DFT results

formula	symmetry	functional	remark	ΔEf [eV per atom]	experiment
rhombohedral Pb2CdSnTe4	No. 160	DFT-PBEsol	-	-0.32	-
rhombohedral ordered NbGa0.5Al1.5	No. 166	DFT-PBEsol	-	-0.27	-
VMoSe4	Cm	HSE06+D3(BJ)	-	-0.74	-
LaIrFeB2	I-4m2	RPA@PBEsol	doubtful: it includes the strain energy of another functional's geometry	-0.47	-
rhombohedral In6AlAs5Sb2	No. 160	DFT-PBEsol	-	-0.15	-
triclinic In6PAs2Sb3	No. 1	PET-MAD-S 1.6 (machine-learned potential)	-	-0.28	-
HgGaSbSe	R3m	DFT-r2SCAN	-	-0.29	-
tetragonal Nb3VRh4	No. 139	DFT-HSE06	doubtful: it includes the strain energy of another functional's geometry	-0.52	-
L12 TaIr3	Pm-3m	r²SCAN+D3(BJ)	-	-0.75	-
tetragonal Lu2AsBi	No. 129	DFT-r2SCAN	-	-0.86	-
CaLaY2Te4	P2/m	DFT-PBEsol	-	-1.50	-
tetragonal CaCrCoC2	No. 119	PET-OMat-S (machine-learned potential)	-	-0.11	-
tetragonal CrPt6Sn	No. 123	MS1	-	-0.36	-
monoclinic Au2Ag2In	No. 15	DFT-HSE06	-	-0.14	-
B2 barium oxide	-	revTPSS	-	-2.35	BaO (Fm-3m): formation enthalpy = -553.5 kJ/mol
WS3	P-1	PET-OMat-S (machine-learned potential)	doubtful: it includes the strain energy of another functional's geometry	-0.34	-
tetragonal ordered Hf0.5Ti1.5N	No. 99	rSCAN	doubtful: it includes the strain energy of another functional's geometry	-1.38	-
N-niobium pentoxide	-	DFT-PBEsol	-	-2.71	Nb2O5 (phase not stated): formation enthalpy = -2.82 eV/atom (298 K, combustion calorimetry)
MnFePb2	P4/mmm	WC	doubtful: it includes the strain energy of another functional's geometry	0.64	-
cubic ZrFePb2O6	No. 225	RPA@r²SCAN	-	-1.95	-
TiNbSb	Pnma	MS0	-	-0.44	-
tetragonal Hf4CAs	No. 109	DFT-PBEsol	-	-0.52	-
monoclinic ordered Hf0.5Zr0.5S3	No. 6	DFT (LDA)	doubtful: it includes the strain energy of another functional's geometry	-1.41	-
orthorhombic Ba2PtPdSn4	No. 38	DFT-r2SCAN	-	-0.78	-